{"formula": "CoPt₅Zn₄", "sg": "#123", "xc": "rVV10", "elastic constant C13 [GPa]": 145.8, "elastic constant C33 [GPa]": 211.7, "elastic constant C44 [GPa]": 74.48, "largest on-site spin moment [μ_B]": 2.000, "magnetocrystalline anisotropy energy (positive for an easy axis) [meV per atom]": -0.174, "K_MCA (> 0 for an easy axis) [MJ/m³]": -1.894}
{"formula": "Ta₂Au₃", "sg": "#139", "xc": "DFT-r2SCAN", "density of states N(E) averaged over approximately EF ± 0.2 eV [states/eV per atom]": 0.547}
{"formula": "V₆N", "sg": "#162", "case": "on the lattice of Mn6N", "xc": "OFR2", "density of states N(E) averaged over approximately EF ± 0.2 eV [states/eV per atom]": 1.201}
{"formula": "CuCd₂AlTe₄", "sg": "#121", "xc": "DFT-HSE06", "calculated Eg^dir [eV]": 1.787, "hole conductivity effective mass (directional harmonic mean) [m_0]": 0.276}